Computed values

Be substituting for Si in β-cristobalite SiO2 (I-42d) (1 in 16) was studied in DFT-HSE06, where its length of lattice vector a equals 4.942 Å, its unit-cell edge length c equals 7.444 Å, its average bond length at the dopant site (4 nearest neighbors) equals 1.581 Å and its per-atom volume change ΔV/V_0 equals -1.421 %.
As substituting for P in BaSiP2O8 (C2/m) (1 in 8) was studied in DFT-HSE06, where its length of lattice vector a equals 7.972 Å, its b lattice parameter equals 4.994 Å, its unit-cell edge length c equals 7.685 Å, its average bond length at the dopant site (4 nearest neighbors) equals 1.670 Å and its per-atom volume change ΔV/V_0 equals 0.857 %.
An Al-for-Ge substitution (site 1 of 8) in Ge8MoNb2Ta (Pm) (sublattice concentration 1/16) was studied in DFT-r2SCAN, where its length of lattice vector a equals 6.480 Å, its b lattice parameter equals 3.459 Å, its unit-cell edge length c equals 8.919 Å, its average bond length at the dopant site (7 nearest neighbors) equals 2.774 Å and its per-atom volume change ΔV/V_0 equals 0.173 %.
CaYPd4In2 (P-6m2) was studied in DFT-r2SCAN, where its length of lattice vector a equals 4.581 Å and its unit-cell edge length c equals 9.001 Å.